r²SCAN gives PaNiRh$_2$ in P4/mmm a colour CIELAB (L*) of 74, a colour CIELAB (a*) of 0.00, a colour CIELAB (b*) of -2 and a colour CIELAB (C*) of 2.
r²SCAN gives Ca2Mg2Zn in Cmc21 a colour CIELAB (L*) of 88, a colour CIELAB (a*) of 1, a colour CIELAB (b*) of 3 and a colour CIELAB (C*) of 3.
r²SCAN predicts that Sr3Pt8Sn in R3m has a colour CIELAB (L*) of 80, a colour CIELAB (a*) of -1, a colour CIELAB (b*) of 3 and a colour CIELAB (C*) of 3.
r²SCAN gives BaCu$_9$Si$_4$ in I4/mcm a colour CIELAB (L*) of 80, a colour CIELAB (a*) of -3, a colour CIELAB (b*) of 3 and a colour CIELAB (C*) of 4.